{"compound": "CsAuMgTe₂", "space_group": "Cmme, No. 67", "system": "under biaxial strain of -3% in the (010) plane", "method": "rSCAN", "calculated Eg [eV]": 2.4}